First-principles data

Within LAK, SrCaPd<sub>4</sub>P<sub>4</sub> (strontium calcium palladium phosphide) in Cmmm (remark: doubtful: it includes the strain energy of another functional's geometry) is found to have a ΔE<sub>mix</sub> vs. I4/mmm SrPd<sub>2</sub>P<sub>2</sub> and I4/mmm CaPd<sub>2</sub>P<sub>2</sub> of 3.991 meV per atom.